{"compound": "F interstitial in low-density amorphous InGaZnO4 (5.24 g/cm³)", "system": "site where it relaxes to a fluoride ion in the -1 charge state, d(F–In) = 2.27, 2.29, 2.32 Å, EF = EC, μ_F = ½E(F2)", "method": "DFT (r2SCAN)", "remark": "a learned potential made the glass; not checked against measurements; one site in one model", "E_form, charge state -1 [eV]": -3.27}
{"compound": "atomic O adsorbed on Ru(0001) precovered with 3.9 O per nm²", "system": "1.02 nm² cell", "method": "RPBE//rev-vdW-DF2", "remark": "the same calculation in rev-vdW-DF2 missed its lab check on clean surfaces", "formation energy w.r.t. H2O(g) + H2(g) [eV]": 0.36, "E_ads − E_ads(clean surface), positive if weaker [eV]": 0.54}
{"compound": "O_i defect in amorphous In-Zn oxide, cation ratio In:Zn = 5:1", "system": "site average, EF at the conduction-band edge, referenced to ½O2", "method": "HSE06 (relaxed in HSE06)", "remark": "a learned potential made the glass; not checked against measurements, and a related check on crystals missed", "E_form, charge state 0 [eV]": 0.67, "E_form, charge state -1 [eV]": 0.65, "E_form, charge state -2 [eV]": -0.26}
{"compound": "chlorine-on-oxygen substitutional defect in amorphous indium-gallium-zinc oxide (In:Ga:Zn molar ratio of 3:1:1)", "system": "relative to half a molecule each of Cl2 and O2, electron chemical potential at the CBM, O site with original nearest neighbours Ga at 1.85, 1.95 Å and In at 2.16 Å", "method": "DD-PBE0", "remark": "a learned potential made the glass; not checked against measurements; one site in one model", "E_form, charge state +1 [eV]": 1.04, "E_form, charge state -1 [eV]": 3.60}
{"compound": "nitrogen-on-oxygen substitutional defect in amorphous indium-gallium-zinc oxide (In:Ga:Zn molar ratio of 2:2:1)", "system": "fourfold oxygen site, In–O bonds of 2.10, 2.11, 2.16 and 2.65 Å before substitution, εF at the CBM, ½N2 and ½O2 as references", "method": "hybrid DFT (HSE06)", "remark": "a learned potential made the glass; not checked against measurements, and a related check on crystals missed; one site in one model", "E_form, charge state +1 [eV]": 5.63, "E_form, charge state -1 [eV]": 3.42}
{"compound": "an interstitial N2 molecule in amorphous In-Ga-Zn oxide (In:Ga:Zn = 1:4:1)", "system": "at a site beside a void where it rests at charge 0 as an N2 molecule, with N bonded to no metal, and N bonded to no metal, Fermi level at the conduction band minimum, against N2 gas", "method": "DD-PBE0", "remark": "a learned potential made the glass; not checked against measurements; without dispersion; one site in one model", "E_form, charge state 0 [eV]": 1.03}
{"compound": "amorphous In-Ga-O (In:Ga = 3:1) containing one interstitial N2 molecule", "system": "EF = E_CBM, with respect to N2(g), site bordering a void, geometry at charge 0: N2 molecule, one N with d(N–In) = 2.41 Å, the other without metal bonds", "method": "HSE06 (relaxed in HSE06)", "remark": "a learned potential made the glass; not checked against measurements; without dispersion; one site in one model", "E_form, charge state 0 [eV]": 1.87}
{"compound": "Mo(OH) on tetragonal MoSi2(112) with Si termination", "method": "optB88-vdW//rev-vdW-DF2", "remark": "the same calculation in rev-vdW-DF2 missed its lab check", "ΔEf (vs. Mo(s), H2O(g), H2(g)) [eV]": -0.86}
{"compound": "SiH3 on Cl-precovered Mo(110) (8.9 Cl/nm²)", "system": "periodic surface cell of 1.12 square nanometres", "method": "optB88-vdW//rev-vdW-DF2", "remark": "the same calculation in rev-vdW-DF2 missed its lab check on clean surfaces; the layer rearranges into a higher form than its reference, and a lower one may exist", "formation energy w.r.t. SiH4(g) + H2(g) [eV]": 0.33, "E_ads − E_ads(clean surface), positive if weaker [eV]": 2.29}
{"compound": "SiH3SiHSiH3 adsorbed on the (010) surface of NiSi with mixed Ni/Si termination (lattice parameters b < a < c)", "method": "optB88-vdW//rev-vdW-DF2", "remark": "the same calculation in rev-vdW-DF2 missed its lab check; the surface itself rearranges; a bond is so stretched that an adsorbate may be little more than its pieces; some starts fell apart, so it may be short-lived", "formation energy w.r.t. SiH4(g) + H2(g) [eV]": -1.66}
{"compound": "EtCp adsorbed on Al/Ni-terminated NiAl(110)", "method": "rev-vdW-DF2", "remark": "this method missed its lab check", "formation energy w.r.t. CH4(g) + H2(g) [eV]": 6.43}
{"compound": "Ti(CH3CH(CH3)O)3* on Al-terminated Al3Ti(110)", "method": "r2SCAN+rVV10//rev-vdW-DF2", "remark": "the same calculation in rev-vdW-DF2 missed its lab check", "formation energy taking Ti(s), CH4(g), H2O(g) and H2(g) as the reference states [eV]": 1.03}